Computed values

When Ga incorporated on the In sublattice in Mg6PtIn2 (#157) (substituted fraction x = 1/12) is calculated with DFT-PBEsol, the density of states within about 0.4 eV of the Fermi energy is 0.360 states/eV per atom.
We ran vdW-DF3-opt2 on AgCuAu2Sn2 (#67) and found that its density of states within about 0.4 eV of the Fermi energy is 0.326 states/eV per atom.
We ran DFT-HSE06 on Mg7Au (#225) (remark: doubtful) and found that its density of states within about 0.4 eV of the Fermi energy is 0.446 states/eV per atom.
We ran DFT-PBEsol on a neutral Sn interstitial in Sn3Ge3Si8 (P1) (42-atom cell) and found that its density of states within about 0.4 eV of the Fermi energy is 0.139 states/eV per atom.
When a neutral Mg vacancy in Mg2Au9Zn (P4/mmm) (24-atom cell) is calculated with HSEsol, the density of states within about 0.4 eV of the Fermi energy is 0.250 states/eV per atom.
When a neutral Ba-site vacancy in BaZnAlSi2 (#119) (calculated in a cell of 25 atoms) is calculated with r²SCAN+SOC, the density of states within about 0.4 eV of the Fermi energy is 0.268 states/eV per atom.
We ran r²SCAN+SOC on La3RhAg2In3 (P31m) and found that its density of states within about 0.4 eV of the Fermi energy is 0.834 states/eV per atom.
We ran DFT-HSE06 on Fe incorporated on the Co sublattice in Ba2CoPtO6 (#225) (substituted fraction x = 1/4) (remark: not the ground state) and found that its density of states within about 0.4 eV of the Fermi energy is 0.144 states/eV per atom, its spin polarization near the Fermi level is -89.39 %, its M_tot per cell is 21 Bohr magnetons and its highest spin magnetic moment among all atomic sites is 4.105 Bohr magnetons.
When Ba2Ag3In4Ga (C222) is calculated with DFT-PBEsol, the density of states within about 0.4 eV of the Fermi energy is 0.548 states/eV per atom.
We ran DFT-PBEsol on TaW4Mo (#11) and found that its density of states within about 0.4 eV of the Fermi energy is 0.429 states/eV per atom, its isotropic shear modulus μ (Hill approximation) is 140.9 GPa, its E_Hill is 364.9 GPa, its isotropic Poisson ratio (VRH) is 0.295, its vL (polycrystal) is 5.245 km s⁻¹ and its speed of sound (shear waves, polycrystal) is 2.827 km s⁻¹.
We ran DFT-PBEsol on Mg3WRh4 (#139) and found that its density of states within about 0.4 eV of the Fermi energy is 0.433 states/eV per atom.
When Cu incorporated on the Pd sublattice in PdCo3SiGe3 (#8) (substituted fraction x = 1/4) is calculated with DFT-PBEsol, the density of states within about 0.4 eV of the Fermi energy is 0.548 states/eV per atom.